Calculated properties

formula & space group & theory & result \\
\hline
Os2Re2ZrY(100) surface & Cmc21 & r²SCAN & surface energy 2.59 J/m2 \\
RaTe & P63/mmc & r2SCAN+rVV10 & volume 47.2 Å³/atom \\
V2CrBeB2O12 & C2 & r2SCAN+rVV10 & density 2.60 g/cm³; energy above competing phases 54 meV/atom; cohesive energy 5.91 eV/atom \\
Nb2MgPb2O10 & P21 & r²SCAN & volume 12.5 Å³/atom \\
In2AuNaS4 & I-42m & PBEsol & density 4.84 g/cm³; energy above competing phases 94 meV/atom \\
Y7CaSi8Te24 & P312 & r2SCAN+rVV10 & bulk modulus 24 GPa \\
ordered BeGe0.5Si0.5As2 & I-4 & r2SCAN+rVV10 & shear modulus 61 GPa; Young's modulus 147 GPa \\
Sc2Nb2AlC2Cl & P-6m2 & r²SCAN & magnetic moment 0.00 μB/atom \\
GeNbVTe4 & P21 & r2SCAN+rVV10 & formation energy -0.44 eV/atom \\
V2Ge2C & P63/mmc & r²SCAN & formation energy -0.35 eV/atom \\
Zr2Ge3 & Pmmn & r²SCAN & density 7.18 g/cm³; energy above competing phases 32 meV/atom; cohesive energy 5.30 eV/atom; states at Fermi level 0.26 per eV per atom \\
ZrC53 & F-43m & HSE06 & volume 5.9 Å³/atom \\
Mg3Ag6P4S16 & Pc & HSE06 & theoretical band gap 3.18 eV \\
CsH2S3 & P1 & HSE06 & theoretical band gap 3.20 eV \\
ordered Hf0.5Ti0.5O2 & R3 & HSE06 & theoretical least direct gap 4.29 eV \\
W3RuNi2O12 & Cmm2 & r²SCAN & density 8.30 g/cm³; energy above competing phases 116 meV/atom; cohesive energy 5.91 eV/atom; states at Fermi level 0.08 per eV per atom \\